DFT results

PBEsol gives SmKSe2 [R-3m] a formation enthalpy of -1.60 eV per atom.
LAK gives ordered HgSe0.125Te0.875 [Pmm2] (remark: doubtful: it includes the strain energy of another functional's geometry) a formation enthalpy of -0.01 eV per atom.
MS-B86bl predicts that MgGe2 [R-3m] has a formation enthalpy of -0.04 eV per atom.
RPA@r2SCAN predicts that CoNiCaC2 [I-4m2] has a formation enthalpy of 0.16 eV per atom.